{"compound": "InSc3O6", "space_group": "Cm", "system": "Zn substituting for Sc (site 1 of 3), 16.7% Zn", "method": "r²SCAN", "lattice constant a [Å]": 11.79, "cell length b [Å]": 3.205, "cell length c [Å]": 6.860, "average bond length at the dopant site (6 nearest neighbors) [Å]": 2.193, "atomic volume change ΔΩ/Ω0 [%]": -0.277}
{"compound": "La3CuSnS7", "space_group": "P63", "method": "r²SCAN", "lattice constant a [Å]": 10.34, "cell length c [Å]": 6.134, "experiment": "a = 10.317 Å (hexagonal)"}